Computed values

Formula & Symmetry & Case & Theory & Remark & Result \\
\hline
Sn3AuPd12 & No. 123 & neutral vacant Pd site (Va(Pd)) (site 2 of 5), supercell size: 32 atoms & DFT-r2SCAN & - & avg. 1NN radial relaxation around the defect (+ outward, − inward) -0.039 Å; greatest distance moved by any host atom 0.068 Å \\
ordered Ga0.4Al0.6Sb & No. 119 & neutral vacant Ga site (Va(Ga)), supercell size: 30 atoms & DFT-r2SCAN & - & avg. 1NN radial relaxation around the defect (+ outward, − inward) -0.196 Å; greatest distance moved by any host atom 0.212 Å \\
Zn2Cd5Se3Te4 & No. 1 & neutral antisite Zn on the Te sublattice (Zn(Te)) (site 3 of 4), supercell size: 28 atoms & DFT-PBEsol & - & avg. 1NN radial relaxation around the defect (+ outward, − inward) -0.172 Å; greatest distance moved by any host atom 0.891 Å \\
Sn2GeS3Se3 & No. 156 & neutral antisite S on the Ge sublattice (S(Ge)), supercell size: 36 atoms & r2SCAN+D3(BJ) & - & avg. 1NN radial relaxation around the defect (+ outward, − inward) 0.037 Å; greatest distance moved by any host atom 0.104 Å \\
Al5Ni3Pt2 & No. 123 & neutral vacant Ni site (Va(Ni)) (14-fold site), supercell size: 40 atoms & DFT-r2SCAN & - & avg. 1NN radial relaxation around the defect (+ outward, − inward) -0.025 Å; greatest distance moved by any host atom 0.084 Å \\
Ti4C3O & No. 65 & neutral vacant C site (Va(C)) (site 2 of 2), supercell size: 32 atoms & DFT-r2SCAN & - & avg. 1NN radial relaxation around the defect (+ outward, − inward) 0.094 Å; greatest distance moved by any host atom 0.113 Å \\
PtTiSi & No. 186 & neutral antisite Ti on the Si sublattice (Ti(Si)), supercell size: 36 atoms & DFT-r2SCAN & - & avg. 1NN radial relaxation around the defect (+ outward, − inward) 0.043 Å; greatest distance moved by any host atom 0.084 Å \\
Ag2MnGeTe4 & I-42m & neutral Te-on-Mn antisite, 32-atom cell & DFT-PBEsol & - & avg. 1NN radial relaxation around the defect (+ outward, − inward) 0.364 Å; greatest distance moved by any host atom 0.370 Å \\
Nb3TaHf3C7 & No. 8 & neutral vacant C site (Va(C)) (site 7 of 7), supercell size: 42 atoms & DFT-r2SCAN & - & avg. 1NN radial relaxation around the defect (+ outward, − inward) 0.133 Å; greatest distance moved by any host atom 0.146 Å \\
V2Ta3CN4 & No. 187 & neutral antisite C on the N sublattice (C(N)) (next to 6 Ta), supercell size: 40 atoms & DFT-r2SCAN & - & avg. 1NN radial relaxation around the defect (+ outward, − inward) -0.007 Å; greatest distance moved by any host atom 0.013 Å \\
Ti2ZrGeO8 & No. 35 & neutral vacant Ti site (Va(Ti)) (site 1 of 2), supercell size: 48 atoms & DFT-r2SCAN & - & avg. 1NN radial relaxation around the defect (+ outward, − inward) 0.148 Å; greatest distance moved by any host atom 0.188 Å \\
WTa3S6Te2 & No. 1 & neutral vacant S site (Va(S)) (site 4 of 6), supercell size: 24 atoms & rVV10 & - & avg. 1NN radial relaxation around the defect (+ outward, − inward) -0.148 Å; greatest distance moved by any host atom 0.183 Å \\
SnInAg14 & No. 123 & neutral vacant Ag site (Va(Ag)) (site 5 of 5), supercell size: 32 atoms & DFT-r2SCAN & - & avg. 1NN radial relaxation around the defect (+ outward, − inward) -0.039 Å; greatest distance moved by any host atom 0.111 Å \\
GeSiC & No. 164 & neutral antisite Si on the C sublattice (Si(C)), supercell size: 24 atoms & DFT-r2SCAN & doubtful: the result may have an error that comes from the set-up or the analysis & avg. 1NN radial relaxation around the defect (+ outward, − inward) 0.286 Å \\
Ni6BSi2 & P31m & neutral Si vacancy, 27-atom cell & DFT-r2SCAN & - & avg. 1NN radial relaxation around the defect (+ outward, − inward) 0.016 Å; greatest distance moved by any host atom 0.255 Å \\
Sc4InGeC2 & P-6m2 & neutral In-on-Sc antisite (site 1 of 2), 32-atom cell & DFT-r2SCAN & - & avg. 1NN radial relaxation around the defect (+ outward, − inward) 0.076 Å; greatest distance moved by any host atom 0.269 Å \\
Nb3Se5 & No. 1 & neutral vacant Se site (Va(Se)) (site 7 of 10), supercell size: 48 atoms & DFT-r2SCAN & - & avg. 1NN radial relaxation around the defect (+ outward, − inward) -0.006 Å; greatest distance moved by any host atom 0.097 Å \\
Sc2V2Ge2N & I4/mmm & neutral V-on-Ge antisite, 35-atom cell & DFT-r2SCAN & doubtful & avg. 1NN radial relaxation around the defect (+ outward, − inward) 0.015 Å; greatest distance moved by any host atom 0.034 Å \\
Zr10CrSb4As & C2 & neutral Zr vacancy (6-fold site), 32-atom cell & DFT-r2SCAN & - & avg. 1NN radial relaxation around the defect (+ outward, − inward) -0.148 Å; greatest distance moved by any host atom 0.186 Å \\
Al4Cu3AgLa2 & No. 115 & neutral antisite La on the Cu sublattice (La(Cu)) (4-fold site), supercell size: 30 atoms & DFT-r2SCAN & - & avg. 1NN radial relaxation around the defect (+ outward, − inward) 0.403 Å; greatest distance moved by any host atom 0.407 Å \\
NbAlBa2O6 & No. 123 & neutral vacant Ba site (Va(Ba)), supercell size: 30 atoms & DFT-r2SCAN & - & avg. 1NN radial relaxation around the defect (+ outward, − inward) 0.027 Å; greatest distance moved by any host atom 0.114 Å \\
AuSn4Sb3 & Pmn21 & neutral Au-on-Sn antisite (site 1 of 3), 32-atom cell & DFT-PBEsol & - & avg. 1NN radial relaxation around the defect (+ outward, − inward) -0.139 Å; greatest distance moved by any host atom 0.255 Å \\
RuMg3 & No. 139 & neutral vacant Mg site (Va(Mg)) (site 3 of 3), supercell size: 32 atoms & DFT-r2SCAN & - & avg. 1NN radial relaxation around the defect (+ outward, − inward) -0.059 Å; greatest distance moved by any host atom 0.236 Å \\
AlPtZr & No. 190 & neutral antisite Zr on the Pt sublattice (Zr(Pt)) (next to 6 Al and 3 Zr), supercell size: 36 atoms & DFT-r2SCAN & - & avg. 1NN radial relaxation around the defect (+ outward, − inward) 0.162 Å; greatest distance moved by any host atom 0.185 Å \\
W2Mo2Se5Te3 & Pm & neutral Se-on-Te antisite (site 1 of 3), 24-atom cell & r2SCAN+rVV10 & - & avg. 1NN radial relaxation around the defect (+ outward, − inward) -0.040 Å; greatest distance moved by any host atom 0.051 Å \\
Cu4Y3Si2 & No. 12 & neutral vacant Y site (Va(Y)) (site 1 of 2), supercell size: 27 atoms & DFT-r2SCAN & - & avg. 1NN radial relaxation around the defect (+ outward, − inward) -0.069 Å; greatest distance moved by any host atom 0.135 Å \\
In2GaP2As & Cm & neutral As-on-In antisite (next to 1 As and 3 P), 36-atom cell & DFT-r2SCAN & - & avg. 1NN radial relaxation around the defect (+ outward, − inward) -0.003 Å; greatest distance moved by any host atom 0.045 Å \\
NiZr4Si4 & No. 12 & neutral vacant Si site (Va(Si)) (9-fold site), supercell size: 27 atoms & DFT-r2SCAN & - & avg. 1NN radial relaxation around the defect (+ outward, − inward) -0.015 Å; greatest distance moved by any host atom 0.056 Å \\
NiCo2W & No. 123 & neutral antisite W on the Ni sublattice (W(Ni)), supercell size: 32 atoms & DFT-r2SCAN & - & avg. 1NN radial relaxation around the defect (+ outward, − inward) 0.053 Å; greatest distance moved by any host atom 0.059 Å \\
LaRu2GeSi & I4mm & neutral Ge-on-Si antisite, 25-atom cell & DFT-r2SCAN & - & avg. 1NN radial relaxation around the defect (+ outward, − inward) 0.029 Å; greatest distance moved by any host atom 0.047 Å \\
Au3Mg4Ge & No. 123 & neutral antisite Ge on the Mg sublattice (Ge(Mg)) (next to 8 Au and 6 Mg), supercell size: 32 atoms & DFT-r2SCAN & - & avg. 1NN radial relaxation around the defect (+ outward, − inward) 0.003 Å; greatest distance moved by any host atom 0.025 Å \\
Ga5Al2Sb7 & P1 & neutral Sb-on-Ga antisite (site 2 of 3), 28-atom cell & DFT-PBEsol & - & avg. 1NN radial relaxation around the defect (+ outward, − inward) 0.266 Å; greatest distance moved by any host atom 0.283 Å \\